Computed values

NaCd2InS4 in R-3m was studied in r2SCAN+rVV10, where its enthalpy of formation equals -0.93 eV/atom.
YNi₃Rh₂Si₃ in Cmcm, No. 63 was studied in r²SCAN, where its enthalpy of formation equals -0.81 eV/atom.
Within r2SCAN+U+rVV10, VTcBr6 in P-31m is found to have an enthalpy of formation of -0.77 eV/atom.
CsZnP in P4/nmm, No. 129 was studied in r2SCAN+rVV10, where its enthalpy of formation equals -0.52 eV/atom.
TlAlSBr₂ in P2₁2₁2₁, No. 19 was studied in r2SCAN+rVV10, where its enthalpy of formation equals -1.14 eV/atom.
NaNpO₂(BO₃) in P6₃/mmc, No. 194 was studied in r²SCAN, where its enthalpy of formation equals -2.69 eV/atom.
Within r²SCAN, YFe₂H₆ in F4̄3m, No. 216 is found to have an enthalpy of formation of -0.24 eV/atom.
Within r²SCAN, RbTiTe₂ in R3m, No. 160 is found to have an enthalpy of formation of -1.01 eV/atom.
Gd₂LuPt₂ in C2/m, No. 12 was studied in r²SCAN, where its enthalpy of formation equals -1.08 eV/atom.
MnPt in I41/amd was studied in r²SCAN, where its enthalpy of formation equals -0.65 eV/atom.
Tl₂HgO₂ in C2/m, No. 12 was studied in r2SCAN+rVV10, where its enthalpy of formation equals -0.65 eV/atom.
SbBrF₂ in C2, No. 5 was studied in r2SCAN+D4, where its enthalpy of formation equals -1.87 eV/atom.
SrNi₄O₅ in R3̄m, No. 166 was studied in r²SCAN, where its enthalpy of formation equals -1.39 eV/atom.
Within GGA-PBE, DyRuB₂ in Pnma, No. 62 is found to have an enthalpy of formation of -0.60 eV/atom.
Within r²SCAN, NaLiMnS₂ in P3m1, No. 156 is found to have an enthalpy of formation of -1.33 eV/atom.
Within r2SCAN+U+rVV10, CsSrCrF₅ in I4/mmm, No. 139 is found to have an enthalpy of formation of -3.26 eV/atom.